NaNbN2 in R-3m | DD-r2SCANH with spin-orbit coupling | excess of the least direct gap over the band gap by DD-r2SCANH: 0.27 eV
YBiV2O8 in I-4m2 | DD-r2SCANH with spin-orbit coupling | excess of the least direct gap over the band gap by DD-r2SCANH: 0.14 eV